Computed values

Calculations on an O atom (bonded to 2 In, 1 Ga and 1 Zn at 1.91 to 2.27 Å) in amorphous InGaZnO4 with a low mass density of 4.75 g cm⁻³ (defect-free, melt-quenched sample 4) with LAK on r²SCAN geometries (remark: such values missed their lab check; a learned potential made the glass) yield a C_Q (e²qQ/h) of ¹⁷O of 1.73 MHz.